hexagonal zirconium nickel germanide ZrNi3Ge2 (P6_3/mmc, No. 194), (10-10) slab, 3.4 Å film
functional: r2SCAN
work function: 4.51 eV

orthorhombic Nb3Ru intermetallic (Immm, No. 71)
functional: optPBE-vdW
remark: doubtful: it includes the strain energy of another functional's geometry
formation energy: -0.20 eV per atom

Fe2B (I4/mcm), Ga substituting for B, 25% Ga
functional: PBEsol
density of states within about 0.4 eV of the Fermi level: 0.836 states/eV per atom
spin polarisation near the Fermi level: -20.51 %
net spin moment of the cell: 15.06 μB
largest spin moment on one atom: 1.947 μB

rhombohedral magnesium yttrium bismuth oxide Mg2YBiO6 (R3, No. 146)
functional: r2SCAN+D3(BJ)-ATM
computed widest gap near the Fermi level: 3.563 eV
computed gap between filled and empty levels: 2.386 eV

tetragonal cadmium mercury zinc sulfide CdHg2ZnS4 (I-42m, No. 121), (100) slab, 14.3 Å film
functional: PBEsol
ionization energy: 6.28 eV

InSn3Se4 (P4/mmm), (110) surface, 11.8 Å film
functional: PBEsol
work function: 4.14 eV

orthorhombic ruthenium tungsten oxide RuWO5 (Pmma, No. 51), P atom occupying an O lattice site (PO) (next to 2 Ru), 1 in 20
functional: vdW-DF3-opt1
density of states within about 0.4 eV of the Fermi level: 0.248 states/eV per atom

tetragonal Ta4W5 intermetallic (I4/mmm, No. 139), (101) slab, 9.1 Å film
functional: r2SCAN+SOC
density of states within about 0.2 eV of the Fermi level: 0.790 states/eV per atom

In5S8 (I-4m2), neutral S vacancy (4-fold site), 26-atom cell
functional: r2SCAN
density of states within about 0.4 eV of the Fermi level: 0.079 states/eV per atom

Ge3Si3N8 (R3)
functional: r2SCAN
lattice constant a: 9.365 Å
lattice constant c: 5.750 Å

In4AsSb3 (C2/m), (010) surface, 4.2 Å film
functional: HSE06
computed band gap: 0.00 eV

rhombohedral magnesium hafnium oxide MgHfO3 (R-3, No. 148)
functional: PBEsol
elastic constant C33: 230.4 GPa
elastic constant C44: 71.15 GPa
Poisson's ratio (Hill average): 0.286
longitudinal speed of sound in a polycrystal: 5.952 km/s
transverse speed of sound in a polycrystal: 3.258 km/s
elastic Debye temperature: 480.1 K